Calculated properties

crystal	system	theory	remark	relative potential energy (reference: substrate at rest, projectile far from the surface) [eV]
initially bare Si(100), with buckled dimers (p(2×2)), after adding 10.2 Cl per nm²	one impact of a neutral 15 eV Ar atom, incident along the normal, aimed at a point 0.1 Å from the highest atom, which is Cl, on a line that passes 0.10 Å from Cl 1.0 Å above the top and 1.68 Å from Si at the top, slab at 0 K, at the moment of the greatest force on the projectile	r²SCAN+rVV10 on r²SCAN geometries	not checked against measurements; one trajectory, not a mean	7.32